DFT results

a 6-atom Fe cluster on bare TaC(100), lowest heaped or upright form by r2SCAN+rVV10 → shortest intracluster Fe–Fe distance 2.35 Å, nearest-neighbor distance to a surface C atom 1.87 Å, overall charge state of the cluster from Bader charge analysis 0.66 e, net Hirshfeld spin moment of the cluster 18.0 μ_B, binding energy of the cluster to the surface, relative to the free cluster in the same frozen geometry (positive if bound) 12.17 eV